First-principles data

Task: estimate the r2SCAN result for nickel monoaluminide (NiAl) (space group No. 221) ((110)[001] shear at a constant hydrostatic pressure of 8 GPa, other stress components relaxed, stress and strain relative to the hydrostatic state).
Answer: volume change (at 1.4% shear strain) 0.0 %, volume change (at 3.5% shear strain) 0.1 %, volume change (at 7% shear strain) 0.4 %, volume change (at 10.5% shear strain) 0.8 %, volume change (at 14% shear strain) 1.3 % and volume change (at 17.5% shear strain) 2.0 %

Q: What does r²SCAN+rVV10 give for AbC CbA-stacked bilayer SnS2 with antiparallel layer orientation (biaxial strain ε = +4%, site order: bottom to top, uppercase = anion) (remark: not checked against measurements)?
A: The energy relative to AbC AcB stacking is 90.03 meV per unit cell and the interlayer spacing between the facing atomic planes is 3.830 Å.

Task: estimate the r²SCAN+rVV10 on rescaled rev-vdW-DF2 geometries result for Rh substituting for one Ni atom at a depth of 0.7 Å in Si-terminated NiSi2(111) (remark: the same calculation in rev-vdW-DF2 missed its lab check on pure metals).
Answer: substitution energy (Rh taken from solid Rh, Ni returned to ferromagnetic solid Ni) -0.49 eV and segregation energy (from the like site 3.8 Å deep, negative if this site is favored) 0.12 eV

Q: What does RPBE//r²SCAN+rVV10 give for the etch step (*Si)2SiCl2 + HCl(g) → (*Si)SiCl3 + *SiH (HCl breaking the Si-Si back bond; once the site has reacted with 1 HCl) on Si(100)-(2×1):H with one H on each dimer atom (cell area 1.18 nm²) (remark: r2SCAN+rVV10 missed its lab check on barriers; a higher saddle may lie on the way; a lower path may exist; other bonds change too)?
A: The activation barrier (from the adsorbed state) is 2.21 eV, the transition-state energy (relative to the separated reactants) is 2.21 eV and the reverse barrier (from an intermediate) is 1.50 eV.

Q: What does r²SCAN+rVV10 give for the etch step *CoI + *I → CoI2(g) (the Co is an adatom, and takes I from the terrace) on Co(0001) with 1.2 I/nm² on the terrace (cell area 0.84 nm²) (remark: not checked against measurements; the open-shell product is less sure)?
A: The overall barrier (largest rise from any state to a later one, desorption included) is 4.07 eV.

Q: What does RPBE give for the Mo-terminated A15 Mo3Si(001) / 7 O atoms per nm² / Mo2Si-terminated A15 Mo3Si(001) junction (layers listed bottom to top, close-packed directions aligned) (remark: the same calculation in r2SCAN missed its lab check; an idealized interface)?
A: The work of separation (at the weakest cut) is 1.54 J/m².

Q: What does LAK on r²SCAN geometries give for a hydroxyl's H at interstitial H (charge +1) in low-density a-InGaZnO4 (ρ = 5.53 g/cm³) (remark: such values missed their lab check, which had only other elements; a learned potential made the glass; some sites aren't minima in HSE06; some sites include a lasting rearrangement of the glass)?
A: The size of the quadrupole coupling C_Q of ²H (mean over 32 sites) is 0.252 MHz, the size of the quadrupole coupling C_Q of ²H (lowest of 32 sites) is 0.121 MHz, the size of the quadrupole coupling C_Q of ²H (highest of 32 sites) is 0.309 MHz, the scatter (1σ) of the size of the quadrupole coupling C_Q of ²H (over 32 sites) is 0.048 MHz, the size of the quadrupole coupling C_Q of ²H (mean over the 5 sites where its O is bonded to 1 Ga and 2 Zn) is 0.265 MHz and the size of the quadrupole coupling C_Q of ²H (mean over the 4 sites where its O is bonded to 2 In) is 0.256 MHz.

Q: What does LDA give for Mg-doped wurtzite ZnO with Mg on 33.3% of cation sites ((0001) film, +3% epitaxial strain, one Zn32Mg16O48 SQS supercell) (remark: not checked against measurements)?
A: The electromechanical coupling kt² is 31.1 %.

Task: estimate the HSE06 on r²SCAN geometries result for an O atom (bonded to 2 In and 1 Zn; 2.77 Å from the defect) at an O vacancy holding one H (charge -1; as H on metal; the missing O was bonded to 3 In and 1 Ga; nearest metals Ga at 2.0 Å, In at 2.3 Å, In at 2.3 Å, In at 2.8 Å and Zn at 3.5 Å) in amorphous 3:2:1 indium-gallium-zinc oxide (remark: such values missed their lab check; a learned potential made the glass; it may ionize in a larger cell; metals trap two of the electrons, and in HSE06 such forms are almost never as stable as charge +1; includes a lasting rearrangement of the glass).
Answer: quadrupole coupling C_Q of ¹⁷O 5.58 MHz

Task: estimate the ωB97M-V//r²SCAN+rVV10 result for the reaction Hf(HCOO)4* + 4 H* (on O) → Hf vacancy holding 4 H + Hf(HCOO)4(g) at a top Hf atom (originally bonded to 5 O) on bare amorphous HfO2 (1.19 nm² cell) (remark: not checked against measurements; a state may be metastable; one patch of a glass that a learned potential made).
Answer: desorption energy of the etch product 3.65 eV

Q: What does RPBE give for Cl replacing Mo at the (103)[010] STGB in C11b MoSi2 (solute concentration at the boundary of 1 atom/0.99 nm²) (remark: not checked against measurements)?
A: The Rice-Wang change in the work of separation per solute atom (negative if embrittling) (solute left where the cleavage finds it) is -5.59 eV.

Q: What does PBEsol on r²SCAN geometries give for shear displacement of 1/2[110] across the (001) slip plane in lead monoselenide (PbSe) (space group No. 225) (slip between atomic layers separated by 3.09 Å) (remark: not checked against measurements)?
A: The unstable stacking fault energy (relaxed only along the normal) is 306 mJ/m².

Q: What does optB88-vdW//rev-vdW-DF2 give for an adlayer of atomic N on Mo/N-terminated β-Mo2N(001) (A = 1.08 nm²) (remark: not checked against measurements; the surface itself rearranges; a forced packing, past saturation)?
A: The mean formation energy per adsorbate (17.6 per nm², against N2(g)) is -0.20 eV.

Task: estimate the r2SCAN result for an unsupported (112) film with a thickness of 0.67 nm, made of tantalum monoarsenide (TaAs) (space group No. 109) (6 atomic planes, top and bottom surfaces differ, upper one terminated by Ta) (remark: not checked against measurements; magnetic here, unlike the bulk, perhaps spuriously).
Answer: excess energy over the bulk crystal (0 K) 0.629 eV/atom and excess energy per nominal surface area (0 K) 1.96 J/m²

Task: estimate the PBE0-D3(BJ)//ωB97X-D3(BJ) result for the gas-phase dissociation GaMe(OH) → GaMe + OH (remark: not checked against measurements).
Answer: bond dissociation energy at 0 K 2.89 eV

Q: What does LAK + Boltzmann transport with a constant relaxation time give for RhNb (space group No. 10) (relaxed using the r2SCAN functional, b the shortest axis and c the longest) (remark: the same calculation in r2SCAN missed its lab check on Hall coefficients for a constant mean free path; the lattice has imaginary phonons at 295 K in one or more functionals)?
A: The ordinary weak-field Hall coefficient at 295 K (negative if electron-like) (averaged over directions) is 1.27 ×10⁻¹⁰ m³/C.

Task: estimate the CCSD(T)//ωB97X-D3(BJ) result for the gas-phase dissociative ionization e⁻ + GeMeF2 → GeF2⁺ + CH3 + 2 e⁻ (remark: not checked against measurements).
Answer: thermochemical threshold energy at 0 K 12.57 eV

Task: estimate the RPBE//rev-vdW-DF2 result for CH3N(CH3)CH2C(CH3)O* ⟶ CH3N(CH3)CH2C(CH2)O* + H* at the Ni-terminated (100) facet of δ-phase Ni2Si (lattice constants b < a < c) (remark: not checked against measurements).
Answer: reaction energy (each species adsorbed separately) 0.12 eV

Q: What does r2SCAN give for an O atom (bonded to 1 Ga and 3 Zn; 3.74 Å from the defect) at interstitial H (charge +1; as a hydroxyl; nearest metals Zn at 2.3 Å, Zn at 2.5 Å, Zn at 2.5 Å, In at 2.6 Å and Ga at 2.7 Å) in amorphous 1:1:4 indium-gallium-zinc oxide (remark: not checked against measurements; a learned potential made the glass; without the cell's charged background, about 0.2 eV higher per unit of positive charge; with the core hole its sign may differ)?
A: The initial-state O 1s binding-energy shift (relative to its element's mean in the defect-free film) is -0.22 eV and the initial-state O 1s binding-energy shift (relative to the same atom without the defect) is -0.10 eV.

Q: What does transition-state theory with Eckart tunneling on PW6B95-D3(BJ)//ωB97X-D3(BJ) give for the gas-phase abstraction reaction of HfF4 with CH3 to give HfF3 and CH3F (remark: not checked against measurements; strong spin-orbit coupling is left out)?
A: The log10 of the rate constant in cm³ molecule⁻¹ s⁻¹ (100 °C, high-pressure limit) is -38.6, the log10 of the rate constant in cm³ molecule⁻¹ s⁻¹ (200 °C, high-pressure limit) is -33.0, the log10 of the rate constant in cm³ molecule⁻¹ s⁻¹ (300 °C, high-pressure limit) is -29.3 and the log10 of the rate constant in cm³ molecule⁻¹ s⁻¹ (400 °C, high-pressure limit) is -26.6.

Q: What does ωB97M-V//ωB97X-D3(BJ) give for the gas-phase dissociation SnCl2(OiPr)⁺ → SnCl2 + OiPr⁺ (rearranged) (remark: not checked against measurements; the ion is at best metastable)?
A: The dissociation energy at 0 K is -1.14 eV.

Q: What does rev-vdW-DF2//r²SCAN+rVV10 give for the etch reaction ZnO(s) + 2 HCl(g) + 2 PEt3(g) → ZnCl2(PEt3)2(g) + H2O(g) of bulk solid ZnO (space group P63mc) (remark: only r2SCAN+rVV10 has a lab check's verdict)?
A: The overall reaction energy per atom removed is -2.25 eV.

Task: estimate the r²SCAN+rVV10//rev-vdW-DF2 result for the reaction Rh(s) + Zn(C2H5)2(g) → RhZn(s) + 3/2 C(s) + 5/2 CH4(g) (remark: this method missed its lab check, putting depositions too far uphill).
Answer: electronic reaction energy -3.35 eV, reaction free energy with each gas at 1 bar (200 °C) -4.09 eV, reaction free energy with each gas at 1 bar (300 °C) -4.23 eV and reaction free energy with each gas at 1 bar (400 °C) -4.36 eV

Task: estimate the rev-vdW-DF2 on r²SCAN+rVV10 geometries result for single Re atom on freestanding pristine monolayer WS2 in the 1H phase (remark: not checked against measurements; a trap on the path costs more to leave; assumes that the spin changes freely).
Answer: barrier to pass through the sheet from where it lands 2.18 eV

Q: What does rev-vdW-DF2 give for the reaction CH2NH2* → CHNH2* + H* on Si-terminated HfSi(210) (axes b < c < a) (remark: not checked against measurements)?
A: The reaction energy (each species adsorbed separately) is -0.21 eV.

Task: estimate the r²SCAN+rVV10 on r²SCAN geometries result for cleavage through a sheet of interstitial H in the (0001) plane of SiC (space group P63mc) (4H polytype, 24.4 H per nm² or 2 per primitive cell of the plane, neutral cell, cut between atomic planes 1.89 Å apart, with Si outermost on one side and C on the other) (remark: not checked against measurements; may depend on the slab's thickness; the guests by themselves already part the crystal).
Answer: change in the rigid work of separation per H atom (from the pure crystal's) -1.97 eV

Q: What does PBEsol on rescaled r²SCAN geometries give for an unsupported (001) film with a thickness of 1.93 nm, made of titanium trialuminide (Al3Ti) (space group No. 139) (D022 structure, 9 atomic layers, both faces Al-terminated, 300 K, current along [010]) (remark: not checked against measurements)?
A: The ballistic conductance per width (Fermi level shifted by -0.2 eV) is 10.2 G₀/nm, the ballistic conductance per width (Fermi level shifted by -0.1 eV) is 9.35 G₀/nm, the ballistic conductance per width (Fermi level shifted by +0.1 eV) is 9.00 G₀/nm and the ballistic conductance per width (Fermi level shifted by +0.2 eV) is 9.72 G₀/nm.

Q: What does transition-state theory on r²SCAN+rVV10 give for the reaction Mo(NtBu)2(NMe2)2 → Mo(NtBu)2(NMe2)* + NMe2* (Mo(NtBu)2(NMe2)2 = bis(tert-butylimido)bis(dimethylamido)molybdenum) at a full inhibitor layer of trimethoxy(propyl)silane (bound by Si(nPr)(OMe)3 → SiC5H13O2* + CH2O* + ½ H2; 2.0 per nm²) on bare (110) face of molybdenum (at a gas pressure of 10 Pa, in a 1.54 nm² simulation cell) (remark: not checked against measurements; a product has no bond to the surface, and might desorb; the inhibitors move aside, over an unknown barrier; the product can fall back, so it assumes a further step that takes 1 s; with estimated vibrations)?
A: The log10 of the net rate per site in s⁻¹, ignoring competing reactions (150 °C) is -27.9, the log10 of the net rate per site in s⁻¹, ignoring competing reactions (250 °C) is -24.9 and the log10 of the net rate per site in s⁻¹, ignoring competing reactions (350 °C) is -24.0.

Q: What does RPBE on rescaled r²SCAN geometries give for an unsupported (111) film with a thickness of 0.61 nm, made of cobalt disilicide (CoSi2) (space group No. 225) (6-atomic-layer slab, both surfaces Si-terminated, unrelaxed spacing of 0.77 Å to the subsurface Co layer, ordered N adlayer (8.2 atoms/nm²) on the top surface, T = 300 K, transport along [1-21]) (remark: not checked against measurements)?
A: The ballistic conductance per width (Fermi level shifted by -0.2 eV) is 6.10 G₀/nm, the ballistic conductance per width (Fermi level shifted by -0.1 eV) is 5.72 G₀/nm, the ballistic conductance per width (Fermi level shifted by +0.1 eV) is 4.60 G₀/nm and the ballistic conductance per width (Fermi level shifted by +0.2 eV) is 3.85 G₀/nm.

Task: estimate the CCSD(T)//ωB97X-D3(BJ) result for the reaction Rh(O)H2(g) + e⁻ → RhH2(g) + O⁻(g) (remark: not checked against measurements; some of this molecule's thresholds have a large triples correction).
Answer: thermochemical threshold energy at 0 K 2.10 eV

Task: estimate the optB88-vdW//rev-vdW-DF2 result for the (111) surface plane of AlMo3 (space group No. 223) (outer planes as cut: Al/Mo3/Al/Mo3 at depths of 0.0/0.7/1.4/2.1 Å) (remark: not checked against measurements).
Answer: surface energy (at mid-range chemical potentials) 2.99 J/m2

Q: What does HSE06 on r²SCAN geometries give for an H on metal at interstitial H (charge -1) in amorphous 2:1:3 indium-gallium-zinc oxide (remark: such values missed their lab check, which had only other elements; a learned potential made the glass; some sites aren't minima in HSE06; some sites include a lasting rearrangement of the glass; most sites probably have a lower form)?
A: The size of the quadrupole coupling C_Q of ²H (mean over 8 sites) is 0.067 MHz, the size of the quadrupole coupling C_Q of ²H (lowest of 8 sites) is 0.045 MHz, the size of the quadrupole coupling C_Q of ²H (highest of 8 sites) is 0.093 MHz and the scatter (1σ) of the size of the quadrupole coupling C_Q of ²H (over 8 sites) is 0.017 MHz.